Relaxed structures from a DFT study of the ligand transfer F* + HBr → Br* + HF, which hands Br to a top La atom (originally bonded to 9 F) on LaF3(0001)

They can include metastable forms and reference structures, such as a clean host or a free molecule. Learned potentials proposed many of the starting structures, and made any amorphous part.

A slab (BrF81HLa27), relaxed in r2SCAN+rVV10 with the first 24 atoms held:
110
Lattice="12.3864 0 0 6.1932 10.727 0 0 0 25" pbc="T T F"
F 9.851 0.834 6.003
F 6.738 0.966 6.004
F 1.99 1.778 6.003
F 3.66 4.408 6.004
F 12.938 4.535 6
F 8.18 5.353 6.004
F 9.845 7.982 6
F 6.738 8.114 6.003
F 14.376 8.937 6
F 10.323 3.577 6.57
F 16.513 7.152 6.57
F 10.322 10.725 6.57
F 0 0 7.025
F 6.193 3.575 7.031
F 12.386 7.151 7.018
La 8.314 2.275 7.205
La 4.007 2.389 7.205
La 12.455 2.486 7.204
La 14.505 5.848 7.205
La 10.198 5.968 7.205
La 6.259 6.062 7.205
La 8.312 9.424 7.204
La 16.392 9.543 7.204
La 12.455 9.638 7.205
F 8.258 0 8.011
F 2.064 3.576 8.006
F 8.258 7.151 8.008
F 2.27 0.899 8.415
F 5.83 1.158 8.418
F 10.476 1.514 8.413
F 8.469 4.475 8.411
F 12.029 4.735 8.405
F 4.277 5.094 8.43
F 14.658 8.051 8.407
F 5.835 8.314 8.405
F 10.47 8.672 8.41
F 8.121 2.13 9.607
F 12.676 2.399 9.612
F 3.967 2.63 9.614
F 14.3 5.715 9.608
F 6.487 5.977 9.602
F 10.19 6.207 9.605
F 8.12 9.287 9.605
F 12.666 9.529 9.605
F 16.37 9.773 9.611
F 4.126 0.012 10.395
F 10.317 3.571 10.369
F 4.129 7.142 10.385
La 2.106 1.225 10.849
La 6.187 1.157 10.848
La 10.276 1.218 10.84
F 6.195 3.585 10.825
La 12.372 4.721 10.828
La 8.3 4.793 10.829
La 6.189 8.301 10.823
La 10.282 8.376 10.837
La 14.494 8.362 10.827
F 12.384 0.006 10.853
La 4.087 4.779 10.864
F 12.386 7.151 10.892
F 14.441 3.588 11.305
F 8.26 7.157 11.269
F 14.446 10.721 11.276
F 4.268 2.174 12.083
F 12.085 2.413 12.075
F 8.407 2.639 12.07
F 10.431 5.682 12.059
F 5.903 5.976 12.06
F 14.634 6.191 12.061
F 16.641 9.26 12.075
F 12.09 9.567 12.065
F 8.419 9.783 12.068
F 10.085 0.885 13.246
F 6.575 8.286 13.235
F 6.559 1.165 13.253
F 1.908 1.542 13.257
F 12.703 4.786 13.259
F 8.101 5.111 13.251
F 10.132 8.042 13.258
F 14.277 8.611 13.257
F 3.962 4.522 13.356
F 4.114 0.009 13.681
F 10.312 3.556 13.683
F 4.137 7.156 13.703
La 14.529 6.015 14.442
La 6.159 6.08 14.443
La 4.069 2.26 14.537
La 8.364 2.377 14.484
La 12.326 2.486 14.481
La 10.268 5.83 14.465
La 16.458 9.437 14.478
La 8.369 9.535 14.472
La 12.306 9.628 14.466
F 12.375 0 14.588
F 6.188 3.605 14.652
F 12.367 7.148 14.689
F 14.444 3.636 15.068
F 8.266 7.141 15.095
F 14.451 10.71 15.085
F 5.7 0.914 15.649
F 5.703 8.151 15.644
F 2.459 0.831 15.66
F 10.4 1.737 15.658
F 8.719 4.406 15.661
F 11.83 4.524 15.678
F 14.905 8.004 15.673
F 10.376 8.942 15.672
F 4.187 5.536 15.83
H 4.25 4.53 16.801
Br 4.364 3.251 17.614

A slab (BrF81HLa27), relaxed in r2SCAN+rVV10 with the first 24 atoms held:
110
Lattice="12.3864 0 0 6.1932 10.727 0 0 0 25" pbc="T T F"
F 9.851 0.834 6.003
F 6.738 0.966 6.004
F 1.99 1.778 6.003
F 3.66 4.408 6.004
F 12.938 4.535 6
F 8.18 5.353 6.004
F 9.845 7.982 6
F 6.738 8.114 6.003
F 14.376 8.937 6
F 10.323 3.577 6.57
F 16.513 7.152 6.57
F 10.322 10.725 6.57
F 0 0 7.025
F 6.193 3.575 7.031
F 12.386 7.151 7.018
La 8.314 2.275 7.205
La 4.007 2.389 7.205
La 12.455 2.486 7.204
La 14.505 5.848 7.205
La 10.198 5.968 7.205
La 6.259 6.062 7.205
La 8.312 9.424 7.204
La 16.392 9.543 7.204
La 12.455 9.638 7.205
F 8.258 0 8.005
F 2.064 3.575 8.006
F 8.257 7.151 8.006
F 2.267 0.894 8.413
F 5.833 1.161 8.422
F 10.477 1.516 8.412
F 8.465 4.471 8.417
F 12.026 4.738 8.412
F 4.281 5.094 8.418
F 14.655 8.048 8.407
F 5.836 8.317 8.412
F 10.475 8.667 8.411
F 8.13 2.118 9.606
F 12.672 2.398 9.608
F 3.961 2.626 9.608
F 14.31 5.71 9.604
F 6.487 5.983 9.607
F 10.17 6.204 9.609
F 8.128 9.278 9.613
F 12.674 9.542 9.607
F 16.359 9.776 9.606
F 4.132 0.006 10.391
F 10.315 3.575 10.397
F 4.132 7.147 10.387
La 2.106 1.22 10.839
La 10.28 1.212 10.834
F 6.192 3.577 10.802
La 12.38 4.723 10.839
La 4.086 4.784 10.842
La 8.293 4.795 10.841
La 6.193 8.295 10.836
La 10.281 8.371 10.836
La 14.494 8.361 10.828
F 6.197 10.726 10.836
La 6.196 1.15 10.852
F 12.384 7.153 10.853
F 14.444 3.581 11.286
F 8.261 7.156 11.291
F 14.449 10.719 11.29
F 4.274 2.144 12.076
F 12.096 2.394 12.07
F 8.381 2.622 12.066
F 10.446 5.706 12.068
F 5.907 5.955 12.068
F 14.609 6.195 12.058
F 16.65 9.282 12.066
F 12.09 9.558 12.066
F 8.432 9.793 12.081
F 10.094 0.894 13.247
F 6.575 8.296 13.249
F 6.541 1.146 13.294
F 1.923 1.558 13.256
F 3.914 4.476 13.274
F 12.724 4.754 13.266
F 8.103 5.09 13.264
F 10.144 8.058 13.272
F 14.285 8.634 13.253
F 4.134 0.021 13.715
F 10.315 3.563 13.661
F 4.138 7.168 13.654
La 4.042 2.303 14.496
La 8.376 2.382 14.468
La 12.32 2.486 14.474
La 10.264 5.833 14.471
La 14.574 5.991 14.461
La 6.124 6.066 14.474
La 16.461 9.436 14.468
La 8.383 9.534 14.48
La 12.316 9.603 14.459
F 0.002 0.001 14.605
F 6.182 3.565 14.634
F 12.379 7.14 14.681
F 14.433 3.604 15.095
F 8.267 7.144 15.107
F 14.446 10.712 15.091
F 2.492 0.837 15.662
F 10.398 1.745 15.659
F 8.725 4.393 15.67
F 11.81 4.516 15.682
F 4.19 5.427 15.663
F 14.918 8.004 15.667
F 5.67 8.14 15.656
F 10.397 8.938 15.689
F 5.692 0.9 15.75
H 5.221 1.667 17.137
Br 4.554 2.789 17.792

A slab (BrF81HLa27), relaxed in r2SCAN+rVV10 with the first 24 atoms held:
110
Lattice="12.3864 0 0 6.1932 10.727 0 0 0 25" pbc="T T F"
F 9.851 0.834 6.003
F 6.738 0.966 6.004
F 1.99 1.778 6.003
F 3.66 4.408 6.004
F 12.938 4.535 6
F 8.18 5.353 6.004
F 9.845 7.982 6
F 6.738 8.114 6.003
F 14.376 8.937 6
F 10.323 3.577 6.57
F 16.513 7.152 6.57
F 10.322 10.725 6.57
F 0 0 7.025
F 6.193 3.575 7.031
F 12.386 7.151 7.018
La 8.314 2.275 7.205
La 4.007 2.389 7.205
La 12.455 2.486 7.204
La 14.505 5.848 7.205
La 10.198 5.968 7.205
La 6.259 6.062 7.205
La 8.312 9.424 7.204
La 16.392 9.543 7.204
La 12.455 9.638 7.205
F 2.061 3.57 8.005
F 8.254 7.158 8.01
F 14.456 10.724 8.004
F 2.273 0.893 8.42
F 5.845 1.171 8.425
F 10.473 1.523 8.416
F 8.454 4.469 8.407
F 12.023 4.726 8.423
F 4.284 5.084 8.39
F 14.655 8.053 8.411
F 5.834 8.314 8.413
F 10.475 8.67 8.412
F 8.147 2.114 9.617
F 12.658 2.353 9.615
F 3.957 2.616 9.608
F 14.33 5.686 9.585
F 6.466 5.977 9.602
F 10.146 6.193 9.594
F 8.107 9.312 9.625
F 12.687 9.575 9.61
F 16.387 9.789 9.622
F 4.15 0.003 10.394
F 10.316 3.586 10.425
F 16.503 7.145 10.367
F 12.39 7.158 10.739
F 6.185 3.569 10.755
La 4.086 4.785 10.793
La 8.284 4.792 10.824
La 6.176 8.282 10.837
La 10.289 8.359 10.825
La 14.487 8.369 10.828
La 6.216 1.148 10.862
La 2.111 1.204 10.853
La 10.301 1.229 10.856
La 12.396 4.724 10.854
F 6.201 10.71 10.954
F 8.254 7.177 11.239
F 2.055 3.553 11.255
F 14.473 10.719 11.322
F 14.541 6.198 12.022
F 4.275 2.104 12.086
F 12.101 2.429 12.081
F 8.342 2.62 12.086
F 10.504 5.771 12.053
F 5.89 5.943 12.066
F 16.626 9.213 12.086
F 12.105 9.518 12.071
F 8.517 9.805 12.105
F 3.718 4.453 13.141
F 8.174 5.303 13.159
F 10.194 0.892 13.278
F 6.571 1.028 13.325
F 12.687 4.761 13.301
F 10.175 8.097 13.282
F 6.583 8.321 13.267
F 14.286 8.527 13.273
F 1.917 1.486 13.358
F 10.217 3.593 13.691
F 4.18 7.07 13.699
F 4.199 0.1 13.878
F 6.169 3.58 14.121
La 14.572 5.965 14.426
La 8.309 2.323 14.508
La 4.014 2.462 14.461
La 12.203 2.481 14.537
La 10.239 5.864 14.457
La 6.237 6.015 14.488
La 16.526 9.357 14.478
La 12.35 9.548 14.463
La 8.426 9.57 14.477
F 12.387 7.119 14.691
F 6.225 10.681 14.7
F 14.513 10.586 15.009
F 14.371 3.603 15.099
F 8.302 7.228 15.123
F 8.373 4.517 15.537
F 4.289 5.019 15.526
F 10.266 1.787 15.707
F 11.668 4.526 15.713
F 14.996 7.899 15.691
F 5.664 8.02 15.699
F 10.43 8.925 15.697
F 2.614 0.838 15.867
Br 5.988 1.336 16.509
H 1.537 1.364 16.554
F 13.057 1.77 16.815

A slab (BrF81HLa27), relaxed in r2SCAN+rVV10 with the first 24 atoms held:
110
Lattice="12.3864 0 0 6.1932 10.727 0 0 0 25" pbc="T T F"
F 9.851 0.834 6.003
F 6.738 0.966 6.004
F 1.99 1.778 6.003
F 3.66 4.408 6.004
F 12.938 4.535 6
F 8.18 5.353 6.004
F 9.845 7.982 6
F 6.738 8.114 6.003
F 14.376 8.937 6
F 10.323 3.577 6.57
F 16.513 7.152 6.57
F 10.322 10.725 6.57
F 0 0 7.025
F 6.193 3.575 7.031
F 12.386 7.151 7.018
La 8.314 2.275 7.205
La 4.007 2.389 7.205
La 12.455 2.486 7.204
La 14.505 5.848 7.205
La 10.198 5.968 7.205
La 6.259 6.062 7.205
La 8.312 9.424 7.204
La 16.392 9.543 7.204
La 12.455 9.638 7.205
F 8.261 -0.001 8.041
F 2.065 3.573 8.039
F 8.253 7.152 8.031
F 2.303 0.915 8.41
F 5.847 1.119 8.423
F 10.433 1.525 8.4
F 8.493 4.5 8.404
F 12.025 4.699 8.402
F 4.248 5.106 8.414
F 14.681 8.079 8.383
F 5.852 8.278 8.405
F 10.433 8.677 8.401
F 8.037 2.238 9.611
F 12.63 2.281 9.593
F 4.1 2.655 9.601
F 14.232 5.802 9.58
F 6.455 5.872 9.619
F 10.245 6.22 9.609
F 8.072 9.346 9.631
F 12.619 9.427 9.604
F 16.484 9.786 9.607
F 4.138 0.02 10.334
F 10.317 3.562 10.332
F 4.127 7.14 10.306
La 2.104 1.191 10.84
La 10.311 1.223 10.824
La 12.356 4.741 10.823
La 4.115 4.791 10.841
La 8.303 4.754 10.837
La 6.152 8.312 10.834
La 14.483 8.324 10.791
La 10.31 8.395 10.832
La 6.169 1.183 10.881
F 12.365 7.146 11.013
F 6.21 10.713 11.043
F 6.193 3.597 11.116
F 14.448 3.581 11.175
F 14.448 10.715 11.152
F 8.249 7.158 11.262
F 12.17 2.594 12.045
F 14.74 6.053 12.011
F 4.073 2.111 12.065
F 8.509 2.471 12.088
F 10.301 5.6 12.058
F 5.873 6.15 12.077
F 16.45 9.181 12.085
F 8.621 9.717 12.112
F 12.106 9.763 12.089
F 10.709 0.81 13.145
F 13.905 8.15 13.125
F 1.785 1.271 13.276
F 6.282 1.602 13.328
F 7.964 4.891 13.263
F 12.563 5.032 13.256
F 10.473 7.993 13.256
F 6.436 8.576 13.266
F 4.124 4.551 13.356
F 10.276 3.482 13.713
F 16.468 7.228 13.767
F 4.25 0.012 13.882
F 14.45 10.697 14.189
La 14.488 6.063 14.396
La 4.1 2.317 14.517
La 12.258 2.362 14.453
La 8.23 2.462 14.521
La 10.311 5.775 14.467
La 6.09 6.103 14.451
La 12.351 9.379 14.49
La 16.574 9.54 14.502
La 8.409 9.618 14.511
F 14.39 3.621 14.741
F 8.26 7.155 14.82
F 6.123 3.75 14.958
F 12.347 7.017 15.093
F 6.273 10.714 15.057
F 10.185 1.441 15.541
F 14.72 8.318 15.516
F 2.585 0.917 15.702
F 11.791 4.314 15.684
F 8.772 4.47 15.707
F 5.685 8.071 15.709
F 10.312 8.837 15.692
F 4.031 5.601 15.858
Br 6.238 0.932 16.512
H 3.995 4.393 16.527
F 3.946 3.437 16.783

A slab (BrF80La27), relaxed in r2SCAN+rVV10 with the first 24 atoms held:
108
Lattice="12.3864 0 0 6.1932 10.727 0 0 0 25" pbc="T T F"
F 9.851 0.834 6.003
F 6.738 0.966 6.004
F 1.99 1.778 6.003
F 3.66 4.408 6.004
F 12.938 4.535 6
F 8.18 5.353 6.004
F 9.845 7.982 6
F 6.738 8.114 6.003
F 14.376 8.937 6
F 10.323 3.577 6.57
F 16.513 7.152 6.57
F 10.322 10.725 6.57
F 0 0 7.025
F 6.193 3.575 7.031
F 12.386 7.151 7.018
La 8.314 2.275 7.205
La 4.007 2.389 7.205
La 12.455 2.486 7.204
La 14.505 5.848 7.205
La 10.198 5.968 7.205
La 6.259 6.062 7.205
La 8.312 9.424 7.204
La 16.392 9.543 7.204
La 12.455 9.638 7.205
F 14.446 3.57 8.009
F 8.255 7.158 8.01
F 14.457 10.724 8.003
F 2.275 0.892 8.406
F 5.845 1.171 8.427
F 10.469 1.52 8.411
F 8.452 4.47 8.408
F 12.023 4.727 8.419
F 4.285 5.082 8.398
F 14.659 8.054 8.409
F 5.836 8.315 8.416
F 10.473 8.67 8.418
F 8.147 2.112 9.618
F 12.649 2.345 9.61
F 3.958 2.61 9.607
F 14.326 5.697 9.584
F 6.471 5.985 9.606
F 10.144 6.195 9.598
F 8.106 9.319 9.632
F 12.69 9.573 9.607
F 16.388 9.786 9.621
F 10.309 3.589 10.412
F 16.506 7.139 10.377
F 10.349 10.724 10.394
F 6.186 3.57 10.742
F 12.384 7.159 10.742
La 2.117 1.196 10.831
La 10.29 1.229 10.844
La 12.389 4.73 10.842
La 4.082 4.777 10.805
La 8.28 4.794 10.827
La 6.175 8.285 10.845
La 10.285 8.36 10.839
La 14.485 8.364 10.826
La 6.215 1.149 10.869
F 6.195 10.715 10.966
F 14.431 3.554 11.227
F 8.251 7.177 11.257
F 14.473 10.716 11.317
F 14.537 6.196 12.024
F 4.288 2.113 12.088
F 12.07 2.448 12.073
F 8.342 2.622 12.089
F 10.5 5.766 12.057
F 5.894 5.929 12.076
F 16.616 9.208 12.081
F 12.114 9.513 12.068
F 8.515 9.807 12.118
F 3.685 4.434 13.153
F 8.176 5.286 13.173
F 10.195 0.89 13.274
F 6.601 1.015 13.327
F 1.892 1.541 13.263
F 12.69 4.753 13.293
F 10.195 8.093 13.299
F 6.559 8.342 13.28
F 14.285 8.521 13.28
F 10.231 3.58 13.683
F 4.181 7.057 13.695
F 4.212 0.097 13.844
F 6.172 3.57 14.161
La 14.57 5.963 14.432
La 8.325 2.316 14.511
La 3.973 2.437 14.485
La 12.237 2.469 14.473
La 10.242 5.851 14.46
La 6.236 6.009 14.494
La 16.529 9.345 14.469
La 12.351 9.547 14.462
La 8.429 9.603 14.508
F 12.385 7.11 14.719
F 6.201 10.708 14.731
F 14.532 10.587 15.023
F 14.328 3.61 15.135
F 8.305 7.221 15.124
F 4.274 5.026 15.532
F 8.411 4.496 15.553
F 2.496 0.909 15.687
F 10.341 1.795 15.708
F 11.68 4.481 15.704
F 15.002 7.895 15.694
F 5.655 8.012 15.71
F 10.434 8.959 15.714
Br 5.984 1.309 16.51
